Computed values

| compound | space group | system | method | total magnetic moment per atom [μ_B/atom] |
|---|---|---|---|---|
| RuCoAl2 | P4/mmm | (110) surface, 6.2 Å film | PBEsol | 0.16 |